Na2MgMnF6 [P21/c]
functional: r2SCAN+U, with HSE06's ε∞
highest vibration at Γ, with the longitudinal shift: 558 cm⁻¹
polar coupling factor 1/ε∞ − 1/ε0: 0.395

CoTiTa2O8 [Immm]
functional: r2SCAN+U, with HSE06's ε∞
highest vibration at Γ, with the longitudinal shift: 848 cm⁻¹

O4 Ru1 Y1 [P2_1/c]
functional: r2SCAN, with HSE06's ε∞
highest vibration at Γ, with the longitudinal shift: 779 cm⁻¹
static birefringence: 0.36

Cu1 Gd1 La1 O6 Ti1 [P2_1/m]
functional: r2SCAN+U, with HSE06's ε∞
highest vibration at Γ, with the longitudinal shift: 728 cm⁻¹
largest principal refractive index: 2.24